Simulation summary

Within r²SCAN, YHfGe2N5 (space group P21/m) is found to have a mass density of 6.80 g/cm^3, an E_compound − E_competing phases of 88 meV atom⁻¹ and a cohesive energy of 5.61 eV per atom. MnAg6O2 (manganese silver oxide) (space group P-3m1) was studied in r2SCAN+rVV10, where its mass density equals 9.20 g/cm^3, its cohesive energy equals 3.78 eV per atom and its total density of states (TDOS) at EF equals 0.32 per eV per atom. Within r²SCAN, Cu5ScO4 (copper scandium oxide) (space group Pc) is found to have a mass density of 6.18 g/cm^3, an E_compound − E_competing phases of 63 meV atom⁻¹, a cohesive energy of 4.77 eV per atom and a total density of states (TDOS) at EF of 0.16 per eV per atom. Within r2SCAN+U, LiMoO2 (space group R-3m) is found to have a mass density of 5.51 g/cm^3 and an E_compound − E_competing phases of -32 meV atom⁻¹. Within r²SCAN, Mn3CH (space group C2) is found to have a mass density of 6.26 g/cm^3, an E_compound − E_competing phases of 77 meV atom⁻¹, a cohesive energy of 3.97 eV per atom and a total density of states (TDOS) at EF of 0.35 per eV per atom. Within r²SCAN, Co3In intermetallic (space group P63/mmc) is found to have a mass density of 8.77 g/cm^3, an E_compound − E_competing phases of 202 meV atom⁻¹, a cohesive energy of 3.95 eV per atom and a total density of states (TDOS) at EF of 0.49 per eV per atom. Ni3MoO6 (nickel molybdenum oxide) (space group P-1) was studied in r2SCAN+U, where its mass density equals 5.78 g/cm^3 and its E_compound − E_competing phases equals 82 meV atom⁻¹. Within r2SCAN+rVV10, Fe2SBr2 (space group C2/m) is found to have a mass density of 4.84 g/cm^3, an E_compound − E_competing phases of 66 meV atom⁻¹ and a cohesive energy of 3.74 eV per atom. Within r2SCAN+rVV10, In3NbS6 (space group Cm) is found to have a mass density of 4.70 g/cm^3, an E_compound − E_competing phases of 15 meV atom⁻¹ and a cohesive energy of 4.22 eV per atom. NiCo2SnO6 (space group Pc) was studied in r2SCAN+U+rVV10, where its mass density equals 6.88 g/cm^3 and its E_compound − E_competing phases equals 124 meV atom⁻¹. Within r2SCAN+rVV10, Au2(O2)F6 (space group C2/m) is found to have a mass density of 6.15 g/cm^3, an E_compound − E_competing phases of 53 meV atom⁻¹ and a cohesive energy of 2.75 eV per atom. Ag2GaBO4 (space group P-1) was studied in r²SCAN, where its mass density equals 6.06 g/cm^3, its E_compound − E_competing phases equals 76 meV atom⁻¹ and its cohesive energy equals 4.74 eV per atom. Within r²SCAN, NaPd2Al intermetallic (space group P4/mmm) is found to have a mass density of 6.67 g/cm^3, an E_compound − E_competing phases of 22 meV atom⁻¹, a cohesive energy of 3.82 eV per atom and a total density of states (TDOS) at EF of 0.30 per eV per atom. Within r²SCAN, La3Ag3Al2 (space group Cm) is found to have a mass density of 6.65 g/cm^3, an E_compound − E_competing phases of 6 meV atom⁻¹, a cohesive energy of 3.84 eV per atom and a total density of states (TDOS) at EF of 0.68 per eV per atom. Within r²SCAN, SrGaSn5 intermetallic (space group R3m) is found to have a mass density of 5.51 g/cm^3, an E_compound − E_competing phases of 35 meV atom⁻¹ and a total density of states (TDOS) at EF of 0.11 per eV per atom. Within r2SCAN+rVV10, Bi3SbTe4Se2 (space group R-3m) is found to have a mass density of 7.23 g/cm^3, an E_compound − E_competing phases of -2 meV atom⁻¹ and a cohesive energy of 2.89 eV per atom. Within r2SCAN+rVV10, MgTe (magnesium telluride) (space group R-3m) is found to have a mass density of 3.13 g/cm^3, an E_compound − E_competing phases of 357 meV atom⁻¹ and a cohesive energy of 2.83 eV per atom. Experimentally, MgTe (phase not stated) has a cohesive energy of 132 kcal/mol (four-coordinate structure). Experimentally, MgTe (wurtzite, P63mc) has a density of 3.85 g/cm³. Within r²SCAN, Sc2SnGe (scandium tin germanide) (space group Cmcm) is found to have a mass density of 5.50 g/cm^3, an E_compound − E_competing phases of 68 meV atom⁻¹, a cohesive energy of 4.53 eV per atom and a total density of states (TDOS) at EF of 0.41 per eV per atom. RhTiS3 (rhodium titanium sulfide) (space group P21/c) was studied in r2SCAN+rVV10, where its mass density equals 4.98 g/cm^3, its E_compound − E_competing phases equals 97 meV atom⁻¹, its cohesive energy equals 5.06 eV per atom and its total density of states (TDOS) at EF equals 0.36 per eV per atom. Within r²SCAN, W5Be4B4 (space group I4/mmm) is found to have a mass density of 12.78 g/cm^3, a cohesive energy of 6.31 eV per atom and a total density of states (TDOS) at EF of 0.308 per eV per atom. Within HSE06, Fe3IrO6 (iron iridium oxide) (space group Ia-3) is found to have a mass density of 7.21 g/cm^3 and an E_compound − E_competing phases of 44 meV atom⁻¹. Within r²SCAN, AuGaSiF6 (space group P21/c) is found to have a mass density of 4.68 g/cm^3, an E_compound − E_competing phases of 87 meV atom⁻¹, a cohesive energy of 4.47 eV per atom and a total density of states (TDOS) at EF of 0.06 per eV per atom. MgTa2N4 (magnesium tantalum nitride) (space group P2/c) was studied in r²SCAN, where its mass density equals 8.64 g/cm^3, its E_compound − E_competing phases equals 134 meV atom⁻¹ and its cohesive energy equals 6.42 eV per atom. Zr2TiMo4Se14 (zirconium titanium molybdenum selenide) (space group P312) was studied in r2SCAN+rVV10, where its mass density equals 5.80 g/cm^3, its E_compound − E_competing phases equals 27 meV atom⁻¹ and its cohesive energy equals 4.79 eV per atom. Within r²SCAN, B6P (space group Cmce) is found to have a mass density of 2.49 g/cm^3, an E_compound − E_competing phases of -94 meV atom⁻¹ and a cohesive energy of 6.12 eV per atom. Measurements on B6P (rhombohedral, R-3m) find a density of 2.6 g/cm³. Sr2AuHg intermetallic (space group Fm-3m) was studied in r2SCAN+rVV10, where its mass density equals 8.32 g/cm^3, its E_compound − E_competing phases equals 56 meV atom⁻¹, its cohesive energy equals 2.74 eV per atom and its total density of states (TDOS) at EF equals 0.78 per eV per atom. Within r2SCAN+rVV10, Ca5Bi3 (space group P63/mcm) is found to have a mass density of 5.37 g/cm^3, an E_compound − E_competing phases of 12 meV atom⁻¹, a cohesive energy of 3.38 eV per atom and a total density of states (TDOS) at EF of 0.10 per eV per atom. Ru2P2Se (space group C2/m) was studied in r2SCAN+rVV10, where its mass density equals 7.35 g/cm^3, its E_compound − E_competing phases equals 310 meV atom⁻¹, its cohesive energy equals 5.01 eV per atom and its total density of states (TDOS) at EF equals 0.34 per eV per atom. Within r2SCAN+rVV10, chalcopyrite CdSnSb2 is found to have a mass density of 5.73 g/cm^3, an E_compound − E_competing phases of -5 meV atom⁻¹, a cohesive energy of 2.65 eV per atom and a total density of states (TDOS) at EF of 0.00 per eV per atom. Pt2Al intermetallic (space group Pnma) (NSP calculation) was studied in r²SCAN, where its mass density equals 15.84 g/cm^3, its cohesive energy equals 5.88 eV per atom and its total density of states (TDOS) at EF equals 0.376 per eV per atom. Within r²SCAN, Ta7B2 (space group Pmc21) is found to have a mass density of 15.82 g/cm^3, an E_compound − E_competing phases of 33 meV atom⁻¹, a cohesive energy of 7.95 eV per atom and a total density of states (TDOS) at EF of 0.72 per eV per atom. Within r2SCAN+rVV10, Na3CaY3Te7 (sodium calcium yttrium telluride) (space group R3m) is found to have a mass density of 4.79 g/cm^3, an E_compound − E_competing phases of 30 meV atom⁻¹ and a cohesive energy of 4.18 eV per atom.